First-principles data

| Compound | Space group | System | Theory | Remark | Result | expt. |
|---|---|---|---|---|---|---|
| CoPdNi | I4mm, no. 107 | - | EAM (force field) | - | Voigt–Reuss–Hill shear modulus 55.89 GPa; isotropic Young's modulus in the Voigt–Reuss–Hill (VRH) scheme 150.6 GPa; c11 256.9 GPa; c12 95.52 GPa; c13 145.9 GPa; c33 191.1 GPa | - |
| wurtzite AlN | P63mc, no. 186 | germanium substituting for aluminum, under +2.4% of biaxial strain in the (0001) plane, 1 in 36 | HSEsol | - | calculated largest E_g near the Fermi energy 3.738 eV; calculated electronic gap between occupied and empty levels 0.425 eV; largest local magnetic moment (spin contribution) 0.149 Bohr magnetons | undoped AlN (wurtzite, P63mc): band gap 6.2 eV (298 K) |
| Ga3AsSb2 | P3m1, no. 156 | (11-20) face, 6.4 Å film | revPBE | - | conduction band minimum below the vacuum level 4.28 eV | - |
| Al2InGa3P6 | Cm | - | revPBE+D3(BJ) | doubtful: the cell isn't fully relaxed | atomic volume 20.7 A^3/atom | - |